Computed values

Calculations on interstitial H at the coincidence interface of C54 TiSi2(001) with Si-terminated 3C-SiC(111) (one solute atom per 0.59 nm², matched at 3:7 surface cells, rotated by 10.7°, SiC strained by 1.6% and 1%, with a the shortest axis and c the longest) with RPBE (remark: not checked against measurements; an idealized interface, with no sites tried inside the SiC) yield a ΔE$_{seg}$ for the preferred segregation site, vs an interstitial site in bulk TiSi$_{2}$ (<0 = bound) of -0.30 eV.